Calculated properties

| compound | symmetry | case | method | remark | result |
|---|---|---|---|---|---|
| cobalt metal | #194 | [-12-10] step (for a miscut toward (0001)) on the (10-11) surface, unreconstructed, terrace ending in a close pair of planes, one layer high, from the vicinal (10-12) surface with terraces 5.5 Å wide, second lowest-energy edge termination in PBEsol, whose least coordinated atom is Co with 7 neighbours, for the Co atom with 10 neighbours within 2.92 Å | DFT-PBEsol | - | outward relaxation perpendicular to the vicinal surface relative to the bulk-terminated position 0.05 Å; average bond length change relative to bulk -0.2 %; mean energy of the filled d states (E_F set to zero) -2.12 eV; atomic moment μ_at 1.67 μ_B |
| CuBe (111) surface | #221 | 15.4 Å slab, relaxed in the 1×1 cell, cut between atomic planes 0.77 Å apart, with Cu outermost on one side and Be on the other, on the side cut with Be outermost, for the outermost Be atom | DFT-r2SCAN | - | outward relaxation relative to the bulk-terminated position -0.25 Å; in-plane shift Δr_∥ from the bulk lattice site 0.00 Å; net Bader charge 1.30 e; d_min(Be-Cu) 2.151 Å |
| GaAs | F-43m | (111) surface, 19.6 Å slab, relaxed in the 1×1 cell, cut between atomic planes 2.46 Å apart, with Ga outermost on one side and As on the other, on the side cut with As outermost, for the outermost As atom | DFT-r2SCAN | may depend on the slab's thickness | outward relaxation relative to the bulk-terminated position -0.02 Å; in-plane shift Δr_∥ from the bulk lattice site 0.00 Å; net Bader charge -0.57 e; d_min(As-Ga) 2.434 Å; atomic moment μ_at 0.29 μ_B |
| indium monophosphide (100) surface | #216 | 20.7 Å slab, relaxed in the 1×1 cell, cut between atomic planes 1.48 Å apart, with P outermost on one side and In on the other, on the side cut with P outermost, for the outermost P atom | DFT-r2SCAN | the clean faces are a reconstruction, which may need heat to form; may depend on the slab's thickness | outward relaxation relative to the bulk-terminated position -0.95 Å; in-plane shift Δr_∥ from the bulk lattice site 2.35 Å; net Bader charge -0.50 e; d_min(P-P) 2.213 Å; atomic moment μ_at 0.00 μ_B |
| dititanium nitride (100) surface | #136 | anti-rutile-type structure, 19.7 Å slab, relaxed in the 1×1 cell, cut between atomic planes 0.46 Å apart, with Ti outermost on both sides, for the Ti atom 1.60 Å below the outermost atom | DFT-r2SCAN | r2SCAN probably overstates the clean faces' magnetism | outward relaxation relative to the bulk-terminated position 0.20 Å; in-plane shift Δr_∥ from the bulk lattice site 0.11 Å; net Bader charge 1.12 e; d_min(Ti-N) 2.113 Å; atomic moment μ_at 0.02 μ_B |
| tantalum monophosphide (100) surface | #109 | NbAs-type structure, 16.6 Å slab, relaxed in the 1×1 cell, a cut that shares one atomic plane's atoms between the two sides, with Ta and P outermost on both sides, on one of the slab's two faces, for the Ta atom 0.85 Å below the outermost atom | DFT-r2SCAN | r2SCAN probably overstates the clean faces' magnetism; the clean faces are a reconstruction, which may need heat to form | outward relaxation relative to the bulk-terminated position -1.04 Å; in-plane shift Δr_∥ from the bulk lattice site 1.40 Å; net Bader charge 1.00 e; d_min(Ta-P) 2.492 Å |
| Ta | Im-3m | kink in the step along [1-11] on the (110) surface, unreconstructed, from the vicinal (15 10 -3) surface with kinks 10.4 Å apart and terraces 9.1 Å wide, for the Ta atom with 7 neighbours within 3.41 Å | DFT-PBEsol | - | outward relaxation perpendicular to the vicinal surface relative to the bulk-terminated position -0.34 Å; average bond length change relative to bulk -5.1 %; mean energy of the filled d states (E_F set to zero) -1.54 eV |
| zirconium (10-10) surface | #194 | 16.9 Å slab, relaxed in the 1×1 cell, cut between atomic planes 1.87 Å apart, for the outermost Zr atom | DFT-r2SCAN | r2SCAN probably overstates the clean faces' magnetism | outward relaxation relative to the bulk-terminated position -0.12 Å; in-plane shift Δr_∥ from the bulk lattice site 0.00 Å; d_min(Zr-Zr) 3.148 Å; atomic moment μ_at 0.21 μ_B |
| molybdenum monocarbide (11-20) surface | #187 | WC-type structure, 16.0 Å slab, relaxed in the 1×1 cell, cut between atomic planes 1.46 Å apart, with Mo and C outermost on both sides, for the C atom 1.36 Å below the outermost atom | DFT-r2SCAN | - | outward relaxation relative to the bulk-terminated position 0.00 Å; in-plane shift Δr_∥ from the bulk lattice site 0.03 Å; net Bader charge -1.34 e; d_min(C-Mo) 2.176 Å |
| zinc telluride (100) surface | #216 | 18.3 Å slab, relaxed in the 1×1 cell, cut between atomic planes 1.53 Å apart, with Zn outermost on one side and Te on the other, on the side cut with Zn outermost, for the Zn atom 0.07 Å below the outermost atom | DFT-r2SCAN | the clean faces are a reconstruction, which may need heat to form; may depend on the slab's thickness | outward relaxation relative to the bulk-terminated position -1.29 Å; in-plane shift Δr_∥ from the bulk lattice site 1.70 Å; net Bader charge 0.33 e; d_min(Zn-Zn) 2.771 Å |
| ruthenium monoaluminide (311) surface | #221 | 16.2 Å slab, relaxed in the 1×1 cell, cut between atomic planes 0.45 Å apart, with Ru outermost on one side and Al on the other, on the side cut with Al outermost, for the Ru atom 1.10 Å below the outermost atom | DFT-r2SCAN | r2SCAN probably overstates the clean faces' magnetism | outward relaxation relative to the bulk-terminated position 0.07 Å; in-plane shift Δr_∥ from the bulk lattice site 0.10 Å; net Bader charge -2.07 e; d_min(Ru-Al) 2.441 Å; atomic moment μ_at 0.12 μ_B |
| palladium monosilicide (001) surface | #62 | MnP-type structure, axes b < a < c, 18.4 Å slab, relaxed in the 1×1 cell, cut between atomic planes 0.89 Å apart, with Si outermost on both sides, for the Pd atom 1.36 Å below the outermost atom | DFT-r2SCAN | - | outward relaxation relative to the bulk-terminated position -0.02 Å; in-plane shift Δr_∥ from the bulk lattice site 0.01 Å; net Bader charge -0.70 e; d_min(Pd-Si) 2.402 Å |
| Ir | Fm-3m | kink in the step along [1-10] on the (110) surface, unreconstructed, from the vicinal (15 17 -3) surface with kinks 8.1 Å apart and terraces 10.2 Å wide, for the Ir atom with 8 neighbours within 3.25 Å | DFT-PBEsol | - | outward relaxation perpendicular to the vicinal surface relative to the bulk-terminated position -0.08 Å; average bond length change relative to bulk -1.5 %; mean energy of the filled d states (E_F set to zero) -3.08 eV |
| titanium(IV) carbide (211) surface | #225 | 15.9 Å slab, relaxed in the 1×1 cell, a cut that shares one atomic plane's atoms between the two sides, with C outermost on one side and Ti on the other, on the side cut with Ti outermost, for the outermost Ti atom | DFT-r2SCAN | may depend on the slab's thickness; r2SCAN probably overstates the clean faces' magnetism; the clean faces are a reconstruction, which may need heat to form | outward relaxation relative to the bulk-terminated position -0.17 Å; in-plane shift Δr_∥ from the bulk lattice site 0.11 Å; net Bader charge 1.31 e; d_min(Ti-C) 2.025 Å; atomic moment μ_at 0.47 μ_B |
| beryllium telluride (110) surface | #216 | 20.0 Å slab, relaxed in the 1×1 cell, cut between atomic planes 2.00 Å apart, with Be and Te outermost on both sides, for the Te atom 2.16 Å below the outermost atom | DFT-r2SCAN | - | outward relaxation relative to the bulk-terminated position -0.01 Å; in-plane shift Δr_∥ from the bulk lattice site 0.02 Å; net Bader charge -1.56 e; d_min(Te-Be) 2.376 Å |
| aluminium nitride (10-14) surface | #186 | wurtzite structure, 18.1 Å slab, relaxed in the 1×1 cell, cut between atomic planes 0.38 Å apart, with Al outermost on both sides, on one of the slab's two faces, for the Al atom 0.14 Å below the outermost atom | DFT-r2SCAN | the clean faces are a reconstruction, which may need heat to form; may depend on the slab's thickness | outward relaxation relative to the bulk-terminated position -0.31 Å; in-plane shift Δr_∥ from the bulk lattice site 0.21 Å; net Bader charge 2.37 e; d_min(Al-N) 1.744 Å; atomic moment μ_at 0.00 μ_B |